Crystal & Symmetry & System & Functional & Remark & Result \\
\hline
α-AlF3(01-12) with one added AlF3 unit & - & ligand transfer F* + AlCl(CH3)2 → Cl* + AlF(CH3)2, which hands Cl to the added Al atom (originally bonded to 5 F), 1.92 nm² cell & transition-state theory on r2SCAN+rVV10 & this method missed its lab check on barriers; a higher saddle may lie on the way; a more strongly bound state lies off this path; the barrier may be largely the molecule's release from another site; the products lie above the transition state & log10 of the rate constant of crossing the barrier in s⁻¹ (from the adsorbed state, 150 °C) -8.1; log10 of the rate constant of crossing the barrier in s⁻¹ (from the adsorbed state, 250 °C) -3.9; log10 of the rate constant of crossing the barrier in s⁻¹ (from the adsorbed state, 350 °C) -1.0 \\
OH-terminated amorphous SiO2 (4.1 OH nm⁻²) & - & band of the torsion of OH bonded to Si (mixed with the bend of OH bonded to Si; the higher in wavenumber of 2 such; one mode per cell) at the reacting site after the step O-SiHCl2* + H2O → O-SiHCl(OH)* + HCl (earlier: SiHCl3 binds at O-H and loses Cl as HCl), computational cell 1.5 nm² in area & r2SCAN+rVV10 & one small patch, and a learned potential made the glass; the product may have lower forms & share of the named motion in the band 53 % \\
boron-doped wurtzite GaN (2.08% of cation sites) & - & fully relaxed, single Ga47BN48 SQS & DFT-r2SCAN & the same calculation in HSE06 missed its lab check & calculated band gap (counting any defect levels) 2.4 eV \\
an isolated pair of neutral Ta and W atoms & - & lowest electronic state found, relative to the separate atoms & scalar-relativistic Hartree-Fock & not checked against measurements; lacks spin-orbit coupling, which matters here & interaction energy (1.1 Å apart) 159.3 eV; interaction energy (1.2 Å apart) 97.06 eV; interaction energy (1.3 Å apart) 59.24 eV; interaction energy (1.4 Å apart) 36.11 eV; interaction energy (1.5 Å apart) 22.17 eV; interaction energy (1.6 Å apart) 13.92 eV \\
a-InGaO (In:Ga = 1:1) & - & O atom (bonded to 1 In and 2 Ga at 1.82 to 2.20 Å), sample 2, generated by quenching, no defect introduced & LAK on r2SCAN geometries & such values missed their lab check; a learned potential made the glass & quadrupole coupling C_Q of ¹⁷O 4.04 MHz \\
bare amorphous InGaZnO4 & - & O atom (bonded to H and C; donating an H bond to O) of intact adsorbed acetic acid, coverage 0.86 per nm² & PBEsol ΔSCF on r2SCAN+rVV10 geometries & its lab check passed, but had no case like this; one small patch, and a learned potential made the glass; at best metastable, as a reacted form is lower & core-level O 1s binding energy (from the vacuum level of the adsorbate-free surface, calibrated to one measured line) 538.57 eV; core-level O 1s binding-energy shift (relative to the substrate's own line) 2.48 eV \\
SiO2/Si0.75Ge0.25(110) strained to Si & - & Si dangling bond (backed by two O and one Si) (charge 0; spin moment 1 μB; 1.4 Å into the amorphous SiO2 from the interface; nearest its centre are Si at 0.0 Å, O at 1.6 Å and O at 1.6 Å) in a stack & PBEsol on HSE06 geometries & atoms' shifts narrowly missed their lab check; one small model of the interface & initial-state O 1s binding-energy shift caused by the defect (one atom 3.7 Å from the defect's centre) 0.00 eV; initial-state O 1s binding-energy shift caused by the defect (mean over 3 atoms 3.8 Å from the defect's centre) 0.03 eV; initial-state O 1s binding-energy shift caused by the defect (mean over 2 atoms 4.2 Å from the defect's centre) 0.04 eV \\
bare W(110) & - & MoCl5 adsorbed on a full inhibitor layer of pentanenitrile (bound by BuCN → C5H8N* + ½ H2; 2.7 per nm²), less one molecule per cell,, 1.48 nm² cell & transition-state theory on rev-vdW-DF2//r2SCAN+rVV10 & not checked against measurements; its electronic state is in doubt; with estimated vibrations & Arrhenius activation energy of molecular desorption (400 °C) 4.28 eV; log10 of the rate constant of molecular desorption in s⁻¹ (250 °C) -22.6; log10 of the rate constant of molecular desorption in s⁻¹ (400 °C) -13.4; log10 of the rate constant of molecular desorption in s⁻¹ (550 °C) -7.5 \\
interstitial Rb in amorphous SiO2 & - & charge state +1, averaged over cells & DFT-r2SCAN & a learned potential made the glass & Bader charge of Rb (at the transition state of migration) 0.91 e; net spin moment (at the transition state of migration) 0 μB; distance from Rb to its nearest atom (at the transition state of migration) 2.63 Å; strain energy of the glass (at the transition state of migration) 0.62 eV \\
AuGa & Pnma & r2SCAN structure, axes b < a < c & DFT-r2SCAN & - & ballistic conductance per area (across the (001) plane) 0.437 ×10¹⁵ S/m²; ballistic conductance per area (across the (100) plane) 0.680 ×10¹⁵ S/m²; ballistic conductance per area (across the (010) plane) 0.494 ×10¹⁵ S/m²; ballistic conductance per area (across the (110) plane) 0.579 ×10¹⁵ S/m²; ballistic conductance per area (across the (101) plane) 0.604 ×10¹⁵ S/m²; ballistic conductance per area (across the (011) plane) 0.501 ×10¹⁵ S/m² \\
α-Al2O3 & R-3c & Hf on Al's site, net spin 0 μB at charge -1 and 1 μB at charge -2 & DD-r2SCAN + one-dimensional multiphonon theory with HSE06 coupling & depends on where the coupling is taken; such values missed their lab check badly, and real capture can be far faster & direct multiphonon capture cross-section at 300 K (electron capture at charge -1) 2e-18 cm² \\
gas-phase dissociative ionization e⁻ + TeCl(SMe) → TeCl⁺ + SMe + 2 e⁻ & - & - & ωB97M-V//ωB97X-D3(BJ) & not checked against measurements & thermochemical threshold energy at 0 K 11.04 eV \\